CuAg (space group P-3m1) by EAM (force field) => lowest zone-center optical phonon frequency (negative if imaginary) 54.52 cm^-1
Ba2NiGe (space group R3m), same cell size and shape as Ba2PdGe by PBEsol+DMFT => largest paramagnetic-state d-shell local moment at long times 0.114 μ_B, highest instantaneous on-site magnetic moment of the d electrons 0.937 μ_B, mass enhancement m*/m 1.175